First-principles data

crystal & space group & case & functional & remark & result \\
\hline
A15 V$_3$Si & - & -3% uniaxial strain parallel to [110] & HSE06 & - & lowest zone-centre optic mode frequency (negative when imaginary) -80.28 cm-1 \\
ZnMgLa$_2$N & P4/mmm & at 3 GPa & r²SCAN & - & lowest zone-centre optic mode frequency (negative when imaginary) -26.87 cm-1 \\
RbKH$_2$F$_4$ & I422 & - & PET-MAD-S 1.6 (machine-learned potential) & - & lowest zone-centre optic mode frequency (negative when imaginary) 74.43 cm-1 \\
SrCs$_2$Ge$_2$Se$_2$S$_2$ & C2/m & - & PET-MAD-S 1.6+D3(BJ) (machine-learned potential) & - & lowest zone-centre optic mode frequency (negative when imaginary) 32.79 cm-1 \\
Cu$_3$Ge & Pm$\bar{3}$m & - & r²SCAN & - & lowest zone-centre optic mode frequency (negative when imaginary) 134.6 cm-1 \\
TeSe$_2$ & C2 & - & PET-MAD-S 1.6+D3(BJ) (machine-learned potential) & doubtful: it relaxed to a cell whose proportions differ from the given one's by over 8% & lowest zone-centre optic mode frequency (negative when imaginary) 90.83 cm-1 \\
MgSrBaP$_2$ & Cmc2$_1$ & - & PBEsol & - & lowest zone-centre optic mode frequency (negative when imaginary) 65.33 cm-1 \\
Sn$_3$GeO$_8$ & P$\bar{4}$m2 & (110) plane strained biaxially by +1% & r²SCAN & - & lowest zone-centre optic mode frequency (negative when imaginary) 55.76 cm-1; one-third of the trace of the high-frequency dielectric tensor 3.836; directionally averaged long-wavelength refractive index 1.958 \\